First-principles data

With HSE06 on r2SCAN geometries, we obtain for a Ga atom (neighbours O at 1.89, 1.91, 1.92, 1.93 and 2.13 Å; nearest metal Zn at 2.78 Å; 4.65 Å from the defect) at an O vacancy (charge +1; the missing O was bonded to 3 Ga; nearest metals Ga at 1.8 Å, Ga at 2.0 Å, Ga at 2.3 Å, Ga at 3.2 Å and Ga at 3.7 Å) in a-GaZnO (Ga:Zn = 5:1) (remark: a learned potential made the glass; this form is never the stable one in HSE06) a s-projected atomic spin population (PAW sphere) of 0.003 electrons, a p-orbital spin population in the atom's PAW sphere of 0.003 electrons and a d-orbital spin population in the atom's PAW sphere of 0.001 electrons.

Calculations on a Ga atom (neighbours O at 1.84, 1.85, 1.85 and 1.90 Å; nearest metal Ga at 3.05 Å; 4.12 Å from the defect) at an O vacancy (charge +1; the missing O was bonded to 1 In, 1 Ga and 2 Zn; nearest metals Ga at 1.6 Å, Zn at 2.1 Å, In at 2.3 Å, Zn at 2.7 Å and Ga at 3.4 Å) in amorphous InGaZnO4 quenched at 270 K/ps with HSE06 on r2SCAN geometries (remark: a learned potential made the glass; the structure isn't a minimum in HSE06; this form is never the stable one in HSE06) yield a s-projected atomic spin population (PAW sphere) of 0.003 electrons, a p-orbital spin population in the atom's PAW sphere of 0.006 electrons and a d-orbital spin population in the atom's PAW sphere of 0.001 electrons.